{"formula": "FeCu7", "sg": "Fm-3m", "xc": "DFT (PBEsol)", "heat of formation [eV/atom]": 0.12}
{"formula": "SrMgO2", "sg": "#63", "xc": "r2SCAN+D3(BJ)", "remark": "doubtful: it includes the strain energy of another functional's geometry", "heat of formation [eV/atom]": -2.97}